First-principles data

According to HSE06+D3(BJ), a 2D sheet of HfZrS₂Se₂ in C2/m (layer count 1) has an effective mass of electrons of 0.47 mₑ.
According to r²SCAN, a neutral phosphorus vacancy in LaZnPS in R-3m (32-site supercell, all Δμ = 0 relative to the elemental phases) has a formation energy E_f of 2.9 eV.
According to MACE-MPA-0 (machine-learned potential), the zinc mercury selenide Zn₃HgSe₄ in Cm has a S-wave velocity of the polycrystalline material of 1.854 km/s and a Debye temperature from elastic wave velocities of 210.5 K.
According to r2SCAN+D3(BJ), Hg₄SeS₃ in Pm has a mass density of 7.973 g cm⁻³, a mean NN distance of 2.393 angstrom, a lattice parameter along the a axis of 4.321 angstrom, a cell parameter along the b axis of 6.460 angstrom, a unit-cell edge length c of 7.294 angstrom and a β angle of the conventional unit cell of 90.02 degrees.
According to BEEF-vdW, Ti₆Fe₄AlIn intermetallic in I4/mmm has a near-Fermi-level density of states (DOS, window half-width ≈ 0.4 eV) of 0.749 states/eV per atom and a formation energy referenced to the P4/mmm phases of Ti₃Fe₂Al and Ti₃Fe₂In of 13.67 meV per atom.
According to GGA-PBEsol, a neutral platinum-on-germanium antisite (site 2 of 3) in barium platinum copper germanide Ba₂Pt₃CuGe₄ in P-4m2 (simulation box of 30 atoms) has a near-Fermi-level density of states (DOS, window half-width ≈ 0.4 eV) of 0.536 states/eV per atom.
At the GGA-PBEsol level, the (001) face of PdNiSn₄ intermetallic in P2₁/c (t_film = 10.2 Å) shows a work function φ of 4.2 eV.
At the r²SCAN level, the (10-10) surface of PtCu2 in P-3m1 (4.6 Å film) shows a near-Fermi-level density of states (DOS, window half-width ≈ 0.2 eV) of 0.603 states/eV per atom.
At the r²SCAN level, the yttrium indium selenide Y₄InSe₃ in I4/mmm shows an elastic stiffness constant C33 of 168.5 GPa, an elastic stiffness constant C44 of 28.97 GPa, a VRH Poisson's ratio of 0.247, an aggregate compressional wave velocity VP of 4.729 km/s, a S-wave velocity of the polycrystalline material of 2.740 km/s and a Debye temperature from elastic wave velocities of 307.3 K.
According to vdW-DF-C09, copper-site zinc in Pt₃Cu₂ intermetallic in P-3m1 (sublattice concentration 1/14) has a near-Fermi-level density of states (DOS, window half-width ≈ 0.4 eV) of 0.803 states/eV per atom.
At the HSE06 level, antimony-site bismuth in cesium tin antimonide CsSnSb in P3m1 (sublattice concentration 1/9) (remark: doubtful: it includes the strain energy of another functional's geometry) shows an energy of substitution of 0.2 eV.
According to GGA-PBEsol, sodium-site lithium (next to 4 F and 2 H) in Na₄HF₃ in Pm-3m (sublattice concentration 1/16) has a calculated largest energy gap near the Fermi level of 5.124 eV and a calculated ε(lowest unoccupied) − ε(highest occupied) of 5.124 eV.